Q: What does PBEsol on HSE06 geometries give for a Ga dangling bond (backed by two As and one O) (charge +1; 0.9 Å into the In0.5Ga0.5As from the interface; nearest its centre are Ga at 0.0 Å, O at 1.8 Å and As at 2.4 Å) in a stack of Al₂O₃/cation-terminated In₀.₅Ga₀.₅As(001) (remark: atoms' shifts narrowly missed their lab check; one small model of the interface; the alloy is an ordered stand-in)?
A: The defect-induced Ga 2p BE shift in the initial-state approximation (one atom, 0.0 Å from the defect center) is 1.12 eV, the defect-induced O 1s BE shift in the initial-state approximation (one atom, 1.8 Å from the defect center) is 0.78 eV, the defect-induced As 3d BE shift in the initial-state approximation (one atom, 2.4 Å from the defect center) is 0.48 eV, the defect-induced As 3d BE shift in the initial-state approximation (one atom, 2.5 Å from the defect center) is 0.51 eV, the defect-induced O 1s BE shift in the initial-state approximation (one atom, 3.0 Å from the defect center) is 0.39 eV and the defect-induced Al 2p BE shift in the initial-state approximation (one atom, 3.0 Å from the defect center) is 0.45 eV.